Calculated properties

At the r2SCAN+D4 level, ZnWTe2Cl2 in P3m1 shows a net magnetization of 0.00 Bohr magnetons per atom.

According to r2SCAN+rVV10, LiFeScSe3 in P6322 has a net magnetization of 0.00 Bohr magnetons per atom.

According to r2SCANh, BaAl4Se7 in Pc has a net magnetization of 0.00 Bohr magnetons per atom.

At the r2SCAN level, TlFe3Te3 in P63/m shows a net magnetization of 0.86 Bohr magnetons per atom.

At the r2SCAN level, NpIr2Ge2 in C2/m shows a net magnetization of 0.00 Bohr magnetons per atom.

According to r2SCAN, SrCaSn in Pnma has a net magnetization of 0.00 Bohr magnetons per atom.

According to r2SCAN+rVV10, LiRhTe2 in P-3m1 has a net magnetization of 0.00 Bohr magnetons per atom.

According to r2SCAN, Mg2HgTl in P63/mmc has a net magnetization of 0.00 Bohr magnetons per atom.

At the r2SCAN+D4 level, Zn(IO3)2 in P21 shows a net magnetization of 0.00 Bohr magnetons per atom.

According to PBE, YMg3 in Pm-3m has a net magnetization of 0.00 Bohr magnetons per atom.

At the r2SCAN level, UOsIrBe2 in P4/nmm shows a net magnetization of 0.33 Bohr magnetons per atom.

At the PBE level, Be(HCO2)2 in I-42d shows a net magnetization of 0.00 Bohr magnetons per atom.